Computed values

| Crystal | Space group | Functional | Remark | Direct absorption onset at α = 1 μm⁻¹ [eV] | Computed absorption edge offset above Eg [eV] | Direct absorption onset at α = 10 μm⁻¹ [eV] | α_dir(589 nm) [per μm] | Limiting efficiency of a 0.5-micrometre-thick solar cell based on the direct absorption spectrum [%] |
|---|---|---|---|---|---|---|---|---|
| Ac2H4Se | R-3m | r²SCAN shifted to the HSE06 gap | - | 3.85 | 0.30 | 4.27 | 0.00 | 0.4 |
| hexagonal Y3MnInS7 | #173 | r²SCAN shifted to the HSE06 gap | - | 3.02 | 0.11 | 3.90 | 0.00 | 4.1 |
| rhombohedral Ca3NiCl8 | #166 | r²SCAN+U+rVV10 shifted to the HSE06 gap | - | 4.65 | 0.19 | 6.81 | 0.00 | 0.0 |
| tetragonal Ba4Nd2Cu2O9 | #118 | r²SCAN shifted to the HSE06 gap | 4f levels left out | 3.61 | 0.00 | 3.63 | 0.00 | 0.8 |
| C16H19BrO3 | P-1 | r²SCAN+rVV10 shifted to the HSE06 gap | - | 4.60 | 0.12 | 4.67 | 0.00 | 0.0 |
| monoclinic Sr2LaGa11O20 | #8 | r²SCAN shifted to the HSE06 gap | - | 4.76 | 0.20 | 5.58 | 0.00 | 0.0 |
| monoclinic K3AlSe3 | #14 | r²SCAN+rVV10 shifted to the HSE06 gap | - | 3.88 | 0.36 | 4.60 | 0.00 | 0.2 |
| monoclinic SrPbBr4 | #10 | r²SCAN+rVV10 shifted to the HSE06 gap | - | 4.33 | 0.28 | 4.88 | 0.00 | 0.0 |